Computed values

Mg2GeSiO6(010) (space group P21/c) (7.6 Å thick film) was studied in SevenNet-l3i5+D3(BJ) (machine-learned potential), where its surface energy equals 1.81 J/m².